| compound | symmetry | case | theory | remark | integrated p spin density inside the atomic PAW sphere [electrons] |
|---|---|---|---|---|---|
| α-quartz SiO2 | P3221 | N on O's site, charge +1, spin 1, about C1 symmetry, nucleus: N with 2 Si at 1.80 to 1.81 Å, part of the defect and with the most spin | HSE | HSE06, which gave the structure, may spread the hole too far | 1.154 |
| monoclinic HfO2 | P21/c | Cr on Hf's site, charge 0, spin 1, about C1 symmetry, nucleus: O with 1 Cr at 1.80 Å and 2 Hf at 2.14 to 2.18 Å, 1.8 Å from the atom with the most spin | HSE | - | -0.044 |